* pristine (010) facet of Pnma NiSi (smallest lattice constant b), surface Ni atom (bonded to 4 Si, and to S of the adsorbate; 0.1 Å above the adsorbate-free surface's top heavy atom) beside intact adsorbed COS, θ = 0.89 nm⁻²: RPBE ΔSCF on r2SCAN+rVV10 geometries (remark: its lab check passed, but had no case like this; the thin slab distorts; the surface is metastable, as it has a lower form) ΔE_B(Ni 2p3/2) relative to the substrate line -0.77 eV